First-principles data

[r2SCAN+SOC] La2PdGa(110) surface [P4/mmm, #123], 5.1 Å film: D(E) averaged from about 0.2 eV below to about 0.2 eV above EF = 1.001 states/eV per atom
[r2SCAN+rVV10] NbNi2Al5(100) surface [I4/mmm, #139], 3.9 Å film: D(E) averaged from about 0.2 eV below to about 0.2 eV above EF = 0.514 states/eV per atom
[BEEF-vdW] La2NBi [P4/nmm, #129]: D(E) averaged from about 0.2 eV below to about 0.2 eV above EF = 0.110 states/eV per atom
[HSEsol] Hf2Mn3Ga(10-10) surface [P63/mmc, #194], 4.2 Å film: D(E) averaged from about 0.2 eV below to about 0.2 eV above EF = 0.650 states/eV per atom, spin polarization near the Fermi level = 9.00 %, max. atomic spin moment ms = 4.312 μ_B